Calculated properties

Crystal & Symmetry & System & Functional & Remark & Result \\
\hline
monoclinic HfO2 & P21/c & interstitial H next to interstitial O, net spin 1 μB at charge +2 and 0 μB at charge +1, in a metastable form at charge +1 & HSE06 & the pair isn't bound at some charges; one vibration describes it poorly; one charge is only metastable; from an extrapolated curve; such barriers missed their lab check, and real ones can be far lower & Marcus barrier for conduction-band electron capture by the +2 charge state 1.77 eV \\
4H-silicon carbide & P63mc, hexagonal & C_i–S_C, on the quasi-cubic site of C, net spin 1 μB at charge +3 and 0 μB at charge +2, in a metastable form at charge +2 & HISS & the pair isn't bound at some charges; such barriers missed their lab check, and real ones can be far lower & Marcus barrier height for hole trapping at the defect with charge +2 0.02 eV \\
low quartz (silica) & - & F_i–N_O, net spin 1 μB at charge +1 and 0 μB at charge 0 & HSE06 & such barriers missed their lab check, and real ones can be far lower & Marcus barrier height for hole trapping at the defect with charge 0 0.01 eV \\
zinc-blende ZnS & F-43m, cubic & V_Zn, net spin 0 μB at charge 0 and 1 μB at charge -1 & HSE06 & one charge is never the lowest (negative U); one vibration describes it poorly; from an extrapolated curve; such barriers missed their lab check, and real ones can be far lower & Marcus barrier for conduction-band electron capture by the 0 charge state 0.02 eV \\
hafnon (hafnium silicate) & - & Sb_Hf, net spin 0 μB at charge -3 and 1 μB at charge -4 & r2SCAN & one charge is never the lowest (negative U); from an extrapolated curve; such barriers missed their lab check, and real ones can be far lower & Marcus barrier for conduction-band electron capture by the -3 charge state 0.24 eV \\
aluminum nitride & - & W_Al, net spin 1 μB at charge +2 and 2 μB at charge +1 & HISS & such barriers missed their lab check, and real ones can be far lower & Marcus barrier height for hole trapping at the defect with charge +1 0.86 eV \\
rutile titanium dioxide & P42/mnm, tetragonal & Os_Ti, net spin 1 μB at charge +3 and 2 μB at charge +2 & r2SCAN & depends on the cell's size; the host also self-traps holes; such barriers missed their lab check, and real ones can be far lower & Marcus barrier height for hole trapping at the defect with charge +2 0.01 eV \\
c-indium oxide & - & V_O–Hf_In, on the In site with 6 O neighbours at a mean 2.19 Å, net spin 0 μB at charge +3 and 1 μB at charge +2 & r2SCAN & the pair isn't bound at some charges; the host also self-traps holes; from an extrapolated curve; such barriers missed their lab check, and real ones can be far lower & Marcus barrier height for hole trapping at the defect with charge +2 0.49 eV \\
monoclinic ZrO2 & P21/c & Cl on O's site, on the O site with 3 Zr neighbours at a mean 2.09 Å, net spin 0 μB at charge +3 and 1 μB at charge +2, in a metastable form at charge +2 & HSE06 & it has rearranged away from the named sites; the same atoms are lower as another defect; one charge is never the lowest (negative U); one vibration describes it poorly; the host also self-traps holes; from an extrapolated curve; such barriers missed their lab check, and real ones can be far lower & Marcus barrier height for hole trapping at the defect with charge +2 0.43 eV \\
monoclinic gallium oxide & - & V_Ga–F_O, on the Ga site with 4 O neighbours at a mean 1.84 Å and the O site with 3 Ga neighbours at a mean 1.91 Å, net spin 1 μB at charge -1 and 0 μB at charge -2, in a metastable form at charge -2 & HISS & the host also self-traps holes; such barriers missed their lab check, and real ones can be far lower & Marcus barrier height for hole trapping at the defect with charge -2 0.40 eV \\
hexagonal lanthanum oxide & P-3m1, trigonal & O_i, net spin 0 μB at charge 0 and 1 μB at charge -1, in a metastable form at charge 0 & r2SCAN & one charge is never the lowest (negative U); one vibration describes it poorly; the host also self-traps holes; from an extrapolated curve; such barriers missed their lab check, and real ones can be far lower & Marcus barrier height for hole trapping at the defect with charge -1 0.24 eV \\
h-BN & P63/mmc & N on B's site, net spin 1 μB at charge +1 and 0 μB at charge 0 & HSE06 & other motions may carry the capture; such barriers missed their lab check, and real ones can be far lower & Marcus barrier for conduction-band electron capture by the +1 charge state 1.79 eV \\
c-boron monoarsenide & - & Cu substitutional on B, total spin moment of 2 μB in the 0 charge state and 1 μB in the -1 charge state & r2SCAN & the spin is unsure; such barriers missed their lab check, and real ones can be far lower & Marcus barrier height for hole trapping at the defect with charge -1 0.34 eV \\
silicon & - & Mn_i–Au_Si, net spin 3 μB at charge +1 and 4 μB at charge 0 & DD-r²SCAN & may be a broken-symmetry spin state; such barriers missed their lab check, and real ones can be far lower & Marcus barrier for conduction-band electron capture by the +1 charge state 0.91 eV; Marcus barrier height for hole trapping at the defect with charge 0 0.37 eV \\
magnesium oxide & - & Cr_Mg, net spin 2 μB at charge +2 and 3 μB at charge +1 & HISS & the carrier changes its orbital on the way; such barriers missed their lab check, and real ones can be far lower & Marcus barrier height for hole trapping at the defect with charge +1 0.06 eV \\
gallium nitride & - & Be_Ga–Al_Ga, net spin 1 μB at charge 0 and 0 μB at charge -1 & HSE06 & from an extrapolated curve; such barriers missed their lab check, and real ones can be far lower & Marcus barrier for conduction-band electron capture by the 0 charge state 0.71 eV; classical hole trapping barrier from configuration-coordinate potential energy curves, defect charge -1 before capture 0.09 eV; Marcus barrier height for hole trapping at the defect with charge -1 0.09 eV \\
zinc oxide & - & H_i–N_O, net spin 1 μB at charge +1 and 0 μB at charge 0, in a metastable form at charge +1 & HSE06 & from an extrapolated curve; such barriers missed their lab check, and real ones can be far lower & Marcus barrier for conduction-band electron capture by the +1 charge state 0.74 eV; classical hole trapping barrier from configuration-coordinate potential energy curves, defect charge 0 before capture 0.09 eV; Marcus barrier height for hole trapping at the defect with charge 0 0.11 eV \\
HZO & Pc, monoclinic & S_O, on the O site with 2 Hf + 2 Zr neighbours at a mean 2.19 Å, net spin 1 μB at charge +5 and 0 μB at charge +4, in a metastable form at charge +4 & HISS & it has rearranged away from the named sites; one charge is never the lowest (negative U); an unsure charge correction; one vibration describes it poorly; a lower structure may be missing; such barriers missed their lab check, and real ones can be far lower & Marcus barrier for conduction-band electron capture by the +5 charge state 1.01 eV \\